Simulation summary

Task: estimate the r2SCAN+rVV10 result for Tm(OH)2Cl (P21/m) (at 300 K).
Answer: median speed (heat carriers along the worst direction) 1.7 km/s and median lifetime (heat carriers along the worst direction) 20 ps

Task: estimate the DFT (r2SCAN) result for Sr2Sb2O5 (Pnma) (calculated at 300 K).
Answer: median speed (heat carriers along the worst direction) 1.6 km/s and median lifetime (heat carriers along the worst direction) 16 ps

Q: What does DFT (r2SCAN) give for SrScO(BO3) (Pnma) (calculated at 300 K)?
A: The median speed (heat carriers along the worst direction) is 2.6 km/s and the median lifetime (heat carriers along the worst direction) is 8.5 ps.

Q: What does DFT (r2SCAN) give for CaPtGeO6 (P-31c) (calculated at 600 K)?
A: The median speed (heat carriers along the worst direction) is 1.8 km/s and the median lifetime (heat carriers along the worst direction) is 6.6 ps.